Formula; System; Theory; Remark; Result
baddeleyite-type HfO2; Sr–Zr defect pair (Sr_Hf–Zr_Hf); DFT-HSE06; "the host may rearrange around Sr_Hf–Zr_Hf(+2); shallow levels aren't counted"; most positive stable net charge 2 e
3C-SiC; Be atom occupying a Si lattice site (Be_Si); DFT-HSE06; shallow levels aren't counted; "most positive stable net charge 0 e; most negative stable charge state -2 e"
Si-I; Te–O defect pair (Te_Si–O_i); DFT-HSE06; shallow levels aren't counted; "most positive stable net charge 2 e; most negative stable charge state 0 e"
hexagonal GaN; As–S defect pair (As_N–S_N); DFT-HSE06; shallow levels aren't counted; "most positive stable net charge 2 e; most negative stable charge state 1 e"